{"compound": "Ag1 Cu1 Sn1 Te3", "space_group": "No. 11", "system": "(010) surface, 6.4 Å thick film", "method": "HSE06", "remark": "doubtful: this k-mesh is coarse for a metal", "ionisation energy [eV]": 5.2}
{"compound": "AlB2-type manganese diboride", "system": "Mg_Mn, 1 out of 8", "method": "HSE06", "energy of substitution [eV]": 0.7}
{"compound": "Cu3AgZn2Sn2S8", "space_group": "P1", "method": "HSE06", "calculated electronic band gap [eV]": 0.8}
{"compound": "HfTi4C5", "space_group": "C2/m", "system": "neutral C vacancy (next to 2 Hf and 4 Ti), 30-atom cell, from the pure elements", "method": "HSE06", "remark": "doubtful: it includes the strain energy of another functional's geometry", "formation energy E_f [eV]": 0.8}
{"compound": "Co2Pt2NiAl", "space_group": "P4mm", "system": "(110) surface, 3.8 Å film", "method": "LDA", "remark": "doubtful: it includes the strain energy of another functional's geometry", "surface energy γ [J m⁻²]": 2.8}
{"compound": "triiron aluminide (Fe3Al)", "space_group": "No. 139", "system": "Ge_Al, 1 out of 8", "method": "HSE06", "remark": "doubtful: the cells may be in different spin or electronic states, so their differences needn't come from the stated change", "DOS within ~0.4 eV of E_F [states/eV per atom]": 0.397, "spin polarization near the Fermi level [%]": -40.47, "total spin moment m_s of the cell [Bohr magnetons]": 64.37, "largest atomic spin magnetic moment [Bohr magnetons]": 2.918}
{"compound": "Ta3Ni2", "space_group": "I4/mmm", "system": "(110) surface, 4.5 Å film", "method": "r2SCAN+rVV10", "work function φ [eV]": 4.7}
{"compound": "Au2 Np1 Si2", "space_group": "No. 139", "method": "LDA", "DOS within ~0.2 eV of E_F [states/eV per atom]": 2.087, "spin polarization near the Fermi level [%]": 87.82, "largest atomic spin magnetic moment [Bohr magnetons]": 3.643}